Compound  Method  Valence offset (film less substrate) [eV]  Conduction offset (film less substrate) [eV]
SiO2(001) (I-42d) covered by GeS(001) (Pnma), lattice match 2  r2SCAN+rVV10 with HSE06 band edges  4.77  -1.37
Rb2SnCl6(100) (Fm-3m) covered by MgTe(10-10) (P6_3mc)  r2SCAN+rVV10 with HSE06 band edges  2.32  1.66